non-crystalline silver-silicon-selenium (9 at.% Ag, 25 at.% Si and 66 at.% Se) | r2SCAN with HSE06's shift (remark: a learned potential made the glass) | n at 1550 nm: 2.452
non-crystalline germanium-silicon-selenium-sulfur (5 at.% Ge, 26 at.% Si, 56 at.% Se and 13 at.% S) | r2SCAN with HSE06's shift (remark: a learned potential made the glass) | n at 1550 nm: 2.138
non-crystalline indium-germanium-tellurium-selenium (18 at.% In, 16 at.% Ge, 11 at.% Te and 55 at.% Se) | r2SCAN with HSE06's shift (remark: a learned potential made the glass) | n at 1550 nm: 2.866
non-crystalline Ge₃Sb₄Te₃ | r2SCAN with HSE06's shift (remark: a learned potential made the glass) | n at 1550 nm: 5.583